monoclinic hafnium oxide, substitutional scandium impurity at the hafnium site adjacent to a vacant oxygen site, charge 0, spin 1/2, on the O site with 3 Hf at a mean 2.08 Å, about C1 symmetry, nucleus: Sc with 6 O at 2.05 to 2.23 Å, part of the defect, 4.1 Å from the atom with the most spin by HSE06 (remark: transition-metal guests' couplings missed their lab check) → principal ⁴⁵Sc hyperfine value (smallest in size) 39.7 MHz, principal ⁴⁵Sc hyperfine value (middle in size) 45.1 MHz, principal ⁴⁵Sc hyperfine value (largest in size) 68.8 MHz, core-polarization part of the isotropic ⁴⁵Sc hyperfine coupling -9.63 MHz